| Formula | Case | Functional | Remark | Result |
|---|---|---|---|---|
| electron-impact polar dissociation of FeF gas to F⁻ + Fe⁺ | - | ωB97M-V//ωB97X-D3(BJ) | not checked against measurements; a ground state's spin is unsure | thermochemical threshold energy at 0 K 9.23 eV |
| a-In–Ga–Zn–O with cation ratio In:Ga:Zn = 1:3:6 | Zn atom (bonded to 4 O; 3.76 Å from the defect) (the higher in coupling of 2 such) at an O vacancy (charge 0; the missing O was bonded to 1 In, 1 Ga and 2 Zn; nearest metals Ga at 1.7 Å, Zn at 1.7 Å, Zn at 1.9 Å, In at 2.8 Å and Ga at 3.5 Å) | HSE06 on r²SCAN geometries | such values missed their lab check; a learned potential made the glass | quadrupole coupling C_Q of ⁶⁷Zn 18.4 MHz |